Calculated properties

[r2SCAN+rVV10] wurtzite Al0.67Sc0.33N(0001) capacitor with short-circuited Mo(110) electrodes, 8 cation planes thick, ordered alloy with zigzag chains of the rarer cation, bcc Mo strained to fit the film, single domain, with 1/3 F added for each outermost cation at its top interface, at the top electrode (remark: this method missed its lab check; an interface reacted; includes any change in the interface's bonding): change in the electron barrier on polarization switching (pointing away from the electrode minus toward it) = -0.29 eV, effective screening length = -0.012 Å